First-principles data

crystal	case	theory	remark	result
O vacancy with added H near the amorphous Al₂O₃/amorphous InGa₃Zn₂O₈ interface	distance from interface 1 into the amorphous Al₂O₃: 5.2 Å	HISS	one site in one model; a metastable level in HSE06; the passivant doesn't stay bonded at the defect; the same calculation in HSE06 missed its lab check	transition level above valence band of amorphous InGa3Zn2O8 (+2/+1) 1.70 eV
interstitial H atom in the vicinity of the a-HfO₂/a-InGa₃Zn₂O₈ interface	on the a-HfO₂ side, 6.0 Å from interface 2, bonds: 1 O at charge +1, 2 Hf at charge -1	HSE06	one site in one model; a metastable level; this method missed its lab check	transition level above valence band of amorphous InGa3Zn2O8 (0/-1) 1.73 eV; transition level below conduction band of amorphous InGa3Zn2O8 (0/-1) 1.13 eV; transition level above valence band of amorphous HfO2 (0/-1) 1.62 eV; transition level below conduction band of amorphous HfO2 (0/-1) 3.93 eV